Calculated properties

[r2SCAN] Mg2CdZn2Se5 (Imm2), (110) facet: E_surf = 0.63 J/m2
[r2SCAN+rVV10] TeSe3O (P1), (01-1) surface (remark: may be polar): E_surf = 0.31 J/m2
[r2SCAN] Pd5Si (C2/m), (11-1) facet: E_surf = 1.52 J/m2
[r2SCAN] TiVAl2 (P4/mmm), (101) facet: E_surf = 1.97 J/m2